Computed values

CGe5 (space group Fmmm), same cell size and shape as Si5C; DFT (r2SCAN); computed band gap 0.00 eV
GaInLi2SSe3 (space group P1); hybrid DFT (HSE06); computed smallest direct gap 3.033 eV; hole mass (harmonic mean over directions) 0.550 m_e
FeNiPt2 (space group Pmmm); rVV10; magnetic moment 1.07 μB/atom
WN (space group P63mc); DFT (LDA) (remark: doubtful: it includes the strain energy of another functional's geometry); formation energy -0.45 eV/atom [measured: WN (δ, WC-type, P-6m2): formation enthalpy = -24.5 kJ/mol, or -0.127 eV/atom (298 K)]